## La2Pt3Ge5 [Cmc21]
r²SCAN results
magnetic moment: 0.00 μB/atom

## KLi6WO6 [R-3m]
r²SCAN results
remark: the magnetic order is undecided
magnetic moment: 0.07 μB/atom

## SiCH6Br2 [Cm, #8]
r²SCAN+D4 results
magnetic moment: 0.00 μB/atom

## Hf2LaKO6 [R32, #155]
r²SCAN results
magnetic moment: 0.00 μB/atom

## SnS2O7 [P21]
GGA-PBE results
magnetic moment: 0.00 μB/atom

## TiIn2Br6 [P4/mnc, #128]
r²SCAN results
magnetic moment: 0.00 μB/atom

## Ti5B6H6 [P-6m2, #187]
GGA-PBE results
magnetic moment: 0.00 μB/atom

## Ni2Mg5LiO8 [P4/mmm, #123]
r²SCAN results
magnetic moment: 0.00 μB/atom

## Cs2Pd3Se5 [R-3m]
HSEsol results
magnetic moment: 0.00 μB/atom

## Tl3GeTe3 [R-3, #148]
r²SCAN+rVV10 results
magnetic moment: 0.00 μB/atom

## V2FeLiO7 [C2, #5]
r²SCAN+U results
magnetic moment: 0.00 μB/atom

## AlGa2Te3 [Cm, #8]
r²SCAN+rVV10 results
magnetic moment: 0.00 μB/atom